Calculated properties

crystal; system; theory; remark; result
electron-induced cleavage of a free V(SH)4 molecule into neutral V(SH)3, the SH⁺ fragment ion and 2 outgoing electrons; -; CCSD(T)//ωB97X-D3(BJ); "not checked against measurements; some of this molecule's thresholds have a large triples correction"; thermochemical threshold energy at 0 K 13.20 eV
amorphous form of InGaZnO4; "Ga atom (bonded to 4 O; 3.59 Å from the defect) at an O vacancy holding one H (charge +1; as H on metal; the missing O was bonded to 3 In and 1 Ga; nearest metals In at 2.2 Å, Ga at 2.3 Å, In at 2.3 Å, In at 2.7 Å and Ga at 3.6 Å)"; r2SCAN meta-GGA; "not checked against measurements; a learned potential made the glass; without the cell's charged background, about 0.2 eV higher per unit of positive charge; with the core hole its sign may differ"; "initial-state Ga 1s binding-energy shift (relative to its element's mean in the defect-free film) 0.28 eV; initial-state Ga 1s binding-energy shift (relative to the same atom without the defect) -0.06 eV"
bare TiN(100); "surface Ti atom (bonded to 5 N, and to N of the adsorbate; 0.1 Å below the adsorbate-free surface's top heavy atom) beside intact adsorbed Zr(NMe2)4, coverage 0.86 per nm²"; PBEsol ΔSCF on r²SCAN+rVV10 geometries; its lab check passed, but had no case like this; core-level Ti 2p3/2 binding-energy shift (relative to the substrate's own line) -0.10 eV
interstitial H near the interface of amorphous SiO2 on amorphous InGaZnO4 (model 2); 1.5 Å into the amorphous SiO2 from interface 1, bonded to 1 O at charge +1, bonded to 1 O at charge -1, Fermi level at the VBM of amorphous InGaZnO4, against H2 molecules; HSE06 hybrid DFT; "one site in one model; its depth differs with its charge; not checked against measurements"; formation energy (charge +1) -3.23 eV